Simulation summary

With DD-RSH-CAM, we obtain for Ru$_{Fe}$ in tetragonal FeSr$_2$O$_3$F in I4mm (1 in 4) (remark: doubtful) a theoretical maximum bandgap in the neighbourhood of the Fermi energy of 2.654 eV, a theoretical energy of the lowest unoccupied state relative to the highest occupied state of 2.654 eV, a total magnetization of the cell of 6 Bohr magnetons and a largest atomic spin magnetic moment of 4.300 Bohr magnetons. With r²SCAN-L, we obtain for monoclinic SnPd$_8$Pt$_2$ in C2/m (remark: doubtful: it includes the strain energy of another functional's geometry) a ΔE$_f$ of -0.20 eV per atom. With DFT-PBEsol, we obtain for a (0001) film of In$_2$AgNi$_2$ (about 10 Å thick (on the ordered crystal's own axes)) a mean density of states in a window of roughly ±0.2 eV centred on E$_F$ of 0.603 states/eV per atom. With HISS, we obtain for the (10$\bar{1}$0) surface plane of trigonal Bi$_4$Pt$_3$Te$_2$ in P31m (12.2 Å film) (remark: doubtful: it includes the strain energy of another functional's geometry) a surface formation energy of 0.65 J/m2.